Calculated properties

F at the coincidence-site interface joining W(001) to TiN(001), one solute atom per 0.80 nm², matched at 8:9 surface cells, rotated by 45°, TiN strained by -0.2% and -0.2% / GGA-PBEsol (remark: not checked against measurements; an idealized interface, with no sites tried inside the TiN) / segregation energy at the most stable site, relative to a substitutional site in bulk W (negative = favorable segregation) -4.89 eV
Ti at the Σ3 (111)[1-10] symmetric tilt grain boundary in bcc W, substituting on the most open W site, one solute atom per 0.70 nm² / r²SCAN (remark: this method missed its lab check) / energy of the segregated solute minus that of the solute on a substitutional site in bulk W 0.07 eV